HSE gives the CuGaOS (001) surface [P2_1/c, No. 14] (14.7-Å-thick slab) a surface energy of 0.60 J/m2.

r²SCAN predicts that the Pd5Au2Sb (100) surface [I4/mmm, No. 139] (10.2-Å-thick slab) has a surface energy of 1.34 J/m2.

LDA gives the ordered In0.5Al0.5Se (100) surface [I4/mcm, No. 140] (12.2-Å-thick slab) (remark: doubtful: it includes the strain energy of another functional's geometry) a surface energy of 0.24 J/m2.

SevenNet-0 (machine-learned potential) predicts that the In2MnZr2S6 (010) surface [C2/m, No. 12] (16.3-Å-thick slab) (remark: not the ground state) has a surface energy of 0.59 J/m2.